Calculated properties

| Formula | Space group | Case | Theory | Closest copper–phosphorus distance, charge state 0 [angstrom] | Displacement of Cu from the lattice site in charge state 0 [angstrom] | Closest copper–phosphorus distance, charge state -1 [angstrom] | Displacement of Cu from the lattice site in charge state -1 [angstrom] | Closest copper–phosphorus distance, charge state -2 [angstrom] | Displacement of Cu from the lattice site in charge state -2 [angstrom] |
|---|---|---|---|---|---|---|---|---|---|
| InAl3P4 | P-43m | copper-for-aluminum substitution, alloy with ordered site occupancies | DD-RSH-CAM | 2.34 | 0.09 | 2.40 | 0.01 | 2.37 | 0.01 |